DFT results

According to SevenNet-l3i5+D3(BJ) (machine-learned potential), rhombohedral ordered In$_{0.5}$Ga$_{0.5}$S (space group R3m, rhombohedral) ((0001)-plane biaxial strain: -3%) has an energy relative to the unstrained cell of 16.43 meV/atom and a mean in-plane stress, positive in tension of -3.930 GPa.
According to r2SCAN, tetragonal molybdenum vanadium carbide MoVC (space group I$\bar{4}$2d, tetragonal) has an energy of formation of -0.28 eV/atom.
According to PBEsol, triclinic Sr$_{2}$TlInBr$_{5}$Cl (space group P1, triclinic) has a lowest optical phonon at the zone centre (negative if imaginary) of 33.21 cm⁻¹, a mean electronic relative permittivity of 3.578 and a long-wavelength refractive index (mean over directions) of 1.892.
According to r2SCAN, trigonal magnesium beryllium zinc sulfide MgBeZn$_{2}$S$_{4}$ (space group P3m1, trigonal) has a computed band gap of 3.38 eV.